First-principles data

Formula, Space group, Theory, Theoretical band-gap energy [eV]
Hf4Si2AsPTe4, I-42m, HSE06+D3(BJ), 0.00